| crystal | symmetry | system | method | remark | result |
|---|---|---|---|---|---|
| InGaZnO$_4$ in a low-density amorphous state at 4.75 g/cm³ | - | O atom (bonded to 1 In and 3 Zn; 3.67 Å from the defect) at an O vacancy holding one H (charge +1; as H on metal; the missing O was bonded to 2 Ga and 1 Zn; nearest metals Zn at 2.0 Å, Ga at 2.5 Å, Ga at 3.3 Å, In at 3.6 Å and In at 3.7 Å) | HSE06 on r2SCAN geometries | such values missed their lab check; a learned potential made the glass; includes a lasting rearrangement of the glass | quadrupole coupling C_Q of ¹⁷O -3.24 MHz |
| clean (0001) facet of Ru | - | reaction Ru(cymene)(chd) → C16H21Ru* + H* (by C-H scission; Ru(cymene)(chd) = (1,3-cyclohexadiene)(p-cymene)ruthenium) at a full inhibitor layer of (dimethylamino)trimethylsilane (bound by SiMe3(NMe2) → SiC5H14N* + ½ H2; 1.9 per nm²), 1.57 nm² surface unit cell | r2SCAN+rVV10 | the inhibitors move aside, over an unknown barrier | Bader charge of the reacting Ru atom at the transition state 0.10 e; Bader charge of the reacting C atom at the transition state -0.23 e; Bader charge of the reacting H atom at the transition state -0.07 e |
| Al(N(CH$_3$)$_2$)3* + TaF$_5$* → Al(N(CH$_3$)$_2$)3F* + TaF$_4$* on the Al-terminated Al$_3$Ta(110) surface | - | - | harmonic transition-state theory on RPBE//rev-vdW-DF2 | the barrier may be too low, as DFT didn't follow the whole path | log10 of the forward rate constant in s⁻¹ (200 °C, per site at unit coverages) 5.3; log10 of the forward rate constant in s⁻¹ (300 °C, per site at unit coverages) 6.7; log10 of the forward rate constant in s⁻¹ (400 °C, per site at unit coverages) 7.7; log10 of the backward rate constant in s⁻¹ (300 °C, per site at unit coverages) 7.3 |
| Pca2_1 ZrO$_2$ (111) slab in vacuum (5 cation layers) | - | c-axis polarization, per 46 Å² cell: 1 extra F⁻ on the positive side, 1 F in place of O on the negative side | r2SCAN+rVV10 | not checked against measurements | mean bond length of O bound to 4 cations (at the polarization's positive face) 2.19 Å; mean Bader charge of O bound to 4 cations (at the polarization's positive face) -1.35 e |
| clean Si-Co-Si trilayer-terminated CoSi$_2$(111) | - | C atom (in C2F3O; bonded to 3 F and C) of reacted CF3COOH (split into OH (on Co and Si) and C2F3O (on Co and Si)), coverage = 0.91/nm2 | r2SCAN ΔSCF on r2SCAN+rVV10 geometries | not checked against measurements; other products may be lower | core-level C 1s binding-energy shift (relative to C bonded to 3 F and C in gaseous CF3COOH, after adding the adsorbate-free surface's work function) -2.58 eV; initial-state part of the C 1s shift (relative to C bonded to 3 F and C in gaseous CF3COOH, after adding the adsorbate-free surface's work function) 0.09 eV; final-state (screening) part of the C 1s shift (relative to C bonded to 3 F and C in gaseous CF3COOH, after adding the adsorbate-free surface's work function) -2.67 eV |
| aluminum nitride (AlN) | - | $\mathrm{C_{N}}$, energetically preferred configuration in each charge state | HSE06 | not checked against measurements | lowest principal value of the elastic dipole (positive if it expands the crystal) (charge 0) 0.9 eV; middle principal value of the elastic dipole (positive if it expands the crystal) (charge 0) 7.5 eV; highest principal value of the elastic dipole (positive if it expands the crystal) (charge 0) 7.6 eV |
| hexagonal SiC | P6$_3$mc, no. 186 | C PKA, 4H polytype, on one of the polytype's inequivalent sites, bonded to 4 Si, 192-atom cell at 0 K, kicked about 3° off [11-20], 36° from pointing at a bonded neighbour, on a line that passes 0.2 Å from the C atom 3.1 Å ahead, one trajectory after a recoil of 20.6 eV | HSE06 on r2SCAN geometries | not checked against measurements | energy stored in the relaxed damage 10.42 eV |
| clean (100) surface of silicon with p(2×2) ordering of buckled dimers | - | surface Si atom (bonded to 3 Si, and to In of the adsorbate; 0.1 Å below the adsorbate-free surface's top heavy atom) beside intact adsorbed InMe3, coverage = 0.85/nm2 | r2SCAN ΔSCF on r2SCAN+rVV10 geometries | its lab check passed, but had no case like this; at best metastable, as a reacted form is lower | core-level Si 2p3/2 binding energy (from the vacuum level of the adsorbate-free surface, calibrated to one measured line) 103.66 eV; core-level Si 2p3/2 binding-energy shift (relative to the substrate's own line) -0.59 eV; initial-state part of the Si 2p3/2 shift (relative to the substrate's own line) -0.51 eV; final-state (screening) part of the Si 2p3/2 shift (relative to the substrate's own line) -0.08 eV |
| α-Al$_2$O$_3$ | - | $\mathrm{H_{i}}$, charge -1, S6 symmetry, atom: the defect's H, with 2 Al as neighbours | r²SCAN | - | on-site force constant (stiffest axis, with all other atoms held) 17.5 eV/Å²; on-site force constant (middle axis, with all other atoms held) 6.88 eV/Å²; on-site force constant (softest axis, with all other atoms held) 6.83 eV/Å²; harmonic zero-point energy with H less that with D 88 meV |
| gaseous InF2(NH2) | - | name: amidodifluoroindium | ωB97X-D3(BJ) | - | zero-point energy 0.782 eV; lowest harmonic wavenumber 104 cm-1; highest harmonic wavenumber 3681 cm-1 |
| gaseous CH3CHOH | - | - | ωB97X-D3(BJ) | - | dipole moment 1.37 D |
| cubic zinc selenide (ZnSe) | F$\bar{4}$3m, no. 216 | (111) CTB, periodic rotation twins 34 Å apart, stretched 3% perpendicular to the twin plane, work against the corresponding constant stress counted | HSE06 on r2SCAN geometries | not checked against measurements; a shift away from the gap comes only from the repetition | calculated band gap narrowing -0.002 eV; valence band edge relative to the perfect crystal's 0.003 eV; conduction band edge relative to the perfect crystal's 0.005 eV |